Simulation summary

Formula, Case, Method, Remark, +4/+2 trap level above the valence band edge of amorphous InGaZn4O7 [eV], +2/+1 trap level above the valence band edge of amorphous InGaZn4O7 [eV]
O-site N near the a-Al2O3/a-InGaZn4O7 interface, 0.3 Å into the amorphous Al2O3 from interface 1, HISS, one site in one model; includes a wider rearrangement of the stack; the same calculation in HSE06 missed its lab check, 1.56, 1.86